When interstitial H in Al3Sc in Pm-3m is calculated with r2SCAN (remark: not checked against measurements), the formation energy above that of the most favorable H site, at the Al-rich extreme where the formation energy of a native defect falls to zero is 0.14 eV. When a nearest-neighbor H_i–v_Au pair in Au in Fm-3m is calculated with r2SCAN (remark: not checked against measurements), the defect formation energy relative to the lowest-energy H site is 0.19 eV.